DFT results

Within r2SCAN, Rh3Ir2Pt [P4/mmm, tetragonal] is found to have a rhodium 4d occupation number per atom of 8.2, an E_F-referenced center of mass of the occupied Rh 4d partial DOS of -3.25 eV, an iridium 5d occupation number per atom of 7.8, an E_F-referenced center of mass of the occupied Ir 5d partial DOS of -3.84 eV, a platinum 5d occupation number per atom of 8.8 and an E_F-referenced center of mass of the occupied Pt 5d partial DOS of -3.72 eV.
Ta4Nb5In [P4/mmm, tetragonal] was studied in r2SCAN, where its density of states at the Fermi level equals 0.99 per eV per atom.